Calculated properties

| Formula | System | Theory | Calculated energy band gap [eV] | observed |
|---|---|---|---|---|
| beta-trisilicon tetranitride | (10-10) biaxial strain, ε∥ = +2%, ε⊥ = 0 | HSE06@PBE | 5.38 | unstrained Si3N4 (amorphous): band gap = 5.0 eV (stoichiometric) |